First-principles data

| formula | case | functional | remark | result |
|---|---|---|---|---|
| MoOI(ads) → MoI(ads) + O(ads) on the Mo(111) surface | - | harmonic transition-state theory on rev-vdW-DF2 | this method missed its lab check on barriers | log10 of the forward rate constant in s⁻¹ (200 °C) 3.6; log10 of the forward rate constant in s⁻¹ (300 °C) 5.2; log10 of the forward rate constant in s⁻¹ (400 °C) 6.4; log10 of the backward rate constant in s⁻¹ (300 °C, per site at unit coverages) 7.4 |
| the reaction Ru(EtCp)(dmpd)* + H* → Ru(dmpd)* + EtCpH* on Ru(0001) precovered with 10.1 H per nm² | 1.59 nm² cell, EtCpH: 1-ethylcyclopentadiene, dmpd: 2,4-dimethylpentadienyl | harmonic transition-state theory on r2SCAN+rVV10//rev-vdW-DF2 | the same calculation in rev-vdW-DF2 missed its lab check on clean surfaces' barriers; the search may have missed a lower arrangement of the layer; only an estimate, as no saddle converged; may be too fast, as any rise to the separated fragments isn't counted | log10 of the forward rate constant in s⁻¹ (200 °C, per site at unit coverages) -4.4; log10 of the forward rate constant in s⁻¹ (300 °C, per site at unit coverages) -1.2; log10 of the forward rate constant in s⁻¹ (400 °C, per site at unit coverages) 1.0 |